Computed values

Within r²SCAN on HSE06 geometries, In on Zn's site next to N on O's site in wurtzite ZnO (space group P63mc) (charge +1, spin 1/2, about C1 symmetry, nucleus: Zn with 3 O at 1.93 to 1.96 Å and 1 N at 2.12 Å, 2.12 Å from the atom with the most spin) is found to have a zinc-67 nuclear quadrupole coupling constant (NQCC) of 33.0 MHz and a spin-up minus spin-down electron count in the atom's Voronoi cell of 0.062 electrons.